Computed values

(010) BaSnS3 surface [Pnma, No. 62], film 7.9 angstroms in thickness | N12 | theoretical band gap: 1.5 eV
SnZnO2 [P-1], (001) surface, 4.4 Å film | DFT (PBEsol) | theoretical band gap: 2.2 eV
NaAgBaFeV2O8 [P3m1, No. 156] | r2SCAN meta-GGA | theoretical band gap: 1.3 eV
(11-20) YPt2Ga surface [P63/mmc, No. 194], film 10.8 angstroms in thickness | BLYP | theoretical band gap: 0.0 eV